Task: estimate the r²SCAN result for Sc2Ir5AlSi2 [P4/mbm].
Answer: reflectance (450 nm) 42 %, reflectance (550 nm) 52 %, reflectance (633 nm) 57 % and reflectance (650 nm) 58 %

Q: What does r²SCAN+rVV10 give for monoclinic AuTe2F [Cm, no. 8]?
A: The plasma frequency is 0.96 eV, the rms Fermi velocity is 5.17 ×10⁵ m/s, the resistivity times mean free path is 280 ×10⁻¹⁶ Ω m², the lowest plasma frequency is 0.63 eV, the highest plasma frequency is 1.17 eV and the resistivity times mean free path along best axis is 205 ×10⁻¹⁶ Ω m².

Q: What does r²SCAN give for orthorhombic NiNdC2 [Amm2, no. 38]?
A: The shear modulus is 94.3 GPa, the Young's modulus is 235 GPa, the Poisson ratio is 0.25, the density is 7.12 g/cm³, the hydrostatic bulk modulus is 149 GPa and the universal anisotropy index is 0.28.

Q: What does r²SCAN give for tetragonal Zn2Ir2Co2TaZr [P-4m2, no. 115]?
A: The interband ε2 (3 eV) is 16 and the interband ε2 (5 eV) is 11.

Q: What does r²SCAN give for NiRhPt2 [Cmmm]?
A: The permittivity at 633 nm (ε1) is -23 and the permittivity at 633 nm (ε2) is 25.

Task: estimate the r²SCAN result for tetragonal Cu2PdNi [P4/mmm, no. 123].
Answer: resistivity times mean free path along worst axis 11.3 ×10⁻¹⁶ Ω m²

Task: estimate the r²SCAN result for La2MgCu3Zn4 [P-4m2].
Answer: interband ε2 (0.5 eV) 112, interband ε2 (0.75 eV) 54, interband ε2 (1 eV) 31, interband ε2 (1.25 eV) 20, interband ε2 (1.5 eV) 14 and interband ε2 (2 eV) 12

Task: estimate the r²SCAN result for orthorhombic ZnY3Ge2 [Pnma, no. 62].
Answer: mean Bader basin volume (Y) 17.8 Å³, mean Bader basin volume (Zn) 21.3 Å³ and mean Bader basin volume (Ge) 32.2 Å³

Task: estimate the r²SCAN result for Rb2LaAtO6 [R-3m].
Answer: calculated band gap 1.44 eV

Q: What does r²SCAN give for rhombohedral Fe9Nb2Y [R-3m, no. 166]?
A: The log moment slope with log volume is 1.06 and the hydrostatic bulk modulus is 150 GPa.

Q: What does r²SCAN+U give for monoclinic U2ClF6 [C2/m, no. 12]?
A: The formation energy is -3.73 eV per atom.

Task: estimate the r²SCAN result for monoclinic Al3ZnCa2 [Cm, no. 8].
Answer: volume 22.0 Å³ per atom

Q: What does r²SCAN give for cubic Os6La4O19 [I23, no. 197]?
A: The sunlight absorbed by an opaque piece is 76 %, the daylight through a 10 nm film is 83 % and the mean interband ε2 from 800 to 2500 nm is 8.2.

Q: What does r²SCAN+rVV10 give for orthorhombic Rb2S5 [P2_12_12_1, no. 19]?
A: The distance to the next valence band is 0.00 eV.

Q: What does r²SCAN give for monoclinic Hf3O3N2 [Cm, no. 8]?
A: The gap slope with pressure is 2.5 meV/GPa, the calculated gap slope with log volume is -0.49 eV, the calculated least direct gap slope with log volume is -1.15 eV and the hydrostatic bulk modulus is 199 GPa.

Task: estimate the r²SCAN result for TiTa4Mn5 [P4/mmm].
Answer: magnetisation 0.023 T and spin polarisation at Fermi level -47 %

Q: What does r²SCAN shifted to the HSE06 gap give for K2IrH2F8 [P21/c]?
A: The refractive index at long wavelengths is 1.48, the electronic permittivity is 2.20, the refractive index at 589 nm is 1.50, the birefringence at long wavelengths is 0.052, the birefringence at 589 nm is 0.069 and the onset of direct absorption at 1 per μm is 2.48 eV.

Q: What does r²SCAN give for tetragonal SnIn3Ag4Ba2 [P-4m2, no. 115]?
A: The nearest neighbours (Ag–In) is 2.79 Å, the nearest neighbours (Ag–Sn) is 2.87 Å and the nearest neighbours (Ba–Ag) is 3.69 Å.

Q: What does r²SCAN give for fcc Fe?
A: The nearest neighbours (Fe–Fe) is 2.58 Å.

Task: estimate the r²SCAN+rVV10 result for orthorhombic ZrCs2Sb2 [Ibam, no. 72].
Answer: mean Bader basin volume (Cs) 44.6 Å³, mean Bader basin volume (Zr) 19.0 Å³ and mean Bader basin volume (Sb) 61.1 Å³

Q: What does r²SCAN give for Ca3AuO [Pm-3m]?
A: The formation energy is -1.60 eV per atom.

Task: estimate the r²SCAN result for orthorhombic GaCu2Se3 [Imm2, no. 44].
Answer: wavelength (dip in reflectance) 720 nm and reflectance (dip in reflectance) 7 %

Task: estimate the r²SCAN result for monoclinic Zn2AgBa8 [C2/m, no. 12].
Answer: plasma frequency 1.79 eV, rms Fermi velocity 2.30 ×10⁵ m/s, resistivity times mean free path 37.6 ×10⁻¹⁶ Ω m², lowest plasma frequency 1.53 eV, highest plasma frequency 2.09 eV and resistivity times mean free path along best axis 28.4 ×10⁻¹⁶ Ω m²

Task: estimate the r²SCAN + SOC result for triclinic C8H7Br3N2O3 [P-1, no. 2].
Answer: valence spin splitting 0.00 meV, valence spin splitting coefficient α 0.00 eV Å, conduction spin splitting 0.00 meV and conduction spin splitting coefficient α 0.00 eV Å

Task: estimate the r²SCAN+rVV10 result for orthorhombic UBa2CsS5 [Immm, no. 71].
Answer: electron mass (along a) 3.5 m_e, electron mass (along c) 4.0 m_e and electron mass (along b) 6.4 m_e

Task: estimate the r²SCAN result for Li2P2Se6 [C2/m].
Answer: electron effective mass 1.40 electron masses

Task: estimate the r²SCAN result for tetragonal In8Ni4Y [I4/mmm, no. 139].
Answer: mean Bader charge (Y) 1.57 e, mean Bader charge (Ni) -0.40 e and mean Bader charge (In) 0.01 e

Q: What does r²SCAN give for 99Ru Mössbauer spectroscopy of orthorhombic Ru6HfCaB4 [Pmmm, no. 47]?
A: The mean isomer shift against Ru metal is -0.16 mm/s.

Task: estimate the r²SCAN+U+rVV10 result for triclinic Fe2HCl6 [P-1, no. 2].
Answer: formation energy -0.89 eV per atom

Q: What does r²SCAN+rVV10 give for orthorhombic ScSI [Pmmn, no. 59]?
A: The formation energy is -1.88 eV per atom.

Task: estimate the r²SCAN result for rhombohedral Al2ZnY4Li [R-3m, no. 166].
Answer: interband ε2 (0.5 eV) 23, interband ε2 (0.75 eV) 46, interband ε2 (1 eV) 20, interband ε2 (1.25 eV) 20, interband ε2 (1.5 eV) 20 and interband ε2 (2 eV) 21

Q: What does r²SCAN give for MgCuIn4 [I4/mcm]?
A: The mean Bader basin volume (Mg) is 7.1 Å³, the mean Bader basin volume (Cu) is 18.7 Å³ and the mean Bader basin volume (In) is 26.7 Å³.